Simulation summary

Crystal & Case & Theory & Remark & Result \\
\hline
SiMe3Cl adsorbed on bare tetragonal W2N(001), of the β-Mo2N type & coverage 0.68 × 10¹⁴ cm⁻², molecular state & r²SCAN+rVV10 & the surface is metastable, as it has a lower form; at best metastable, as a reacted form is lower in r2SCAN+rVV10 & surface preparation energy (distortion to the adsorption geometry) 0.07 eV; adsorbate preparation energy 0.07 eV; interaction energy of the deformed adsorbate and surface -1.14 eV; nonlocal dispersion contribution to the adsorption energy -0.50 eV \\
reaction NiCp(NO)* → Ni(cyclo[CCHCHCHCH])(NO)* + H* on Ni/Si-terminated NiSi(111) precovered with 2.6 Si per nm² & supercell area of 1.16 nm² & harmonic transition-state theory on optB88-vdW//rev-vdW-DF2 & the same calculation in rev-vdW-DF2 missed its lab check on clean surfaces' barriers; an adsorbed state may be short-lived; may be too fast, as any rise to the separated fragments isn't counted & log10 k_fwd (s⁻¹) at 200 °C 0.0; log10 k_fwd (s⁻¹) at 300 °C 2.2; log10 k_fwd (s⁻¹) at 400 °C 3.8 \\
wet-etch step in which HF in water breaks the Ga-As bond of the GaAs cluster model Ga(OH)2(H2O)-AsH2 & with 6 extra explicit water molecules and 1 M etchant, route where the new group first attaches to the metal & ωB97M-V/SMD//B3LYP-D4 & this method missed its lab check; includes the metal's uptake of water; the metal may hold too few waters & electronic energy of the exit-channel complex relative to the separated-reactant asymptote -97.3 kJ mol⁻¹ \\
loss of one F atom from adsorbed PF2O to the Rh(100) surface, leaving PFO* and F* & - & r²SCAN+rVV10//rev-vdW-DF2 & the same calculation in rev-vdW-DF2 missed its lab check & activation energy from the adsorbed reactant 0.97 eV \\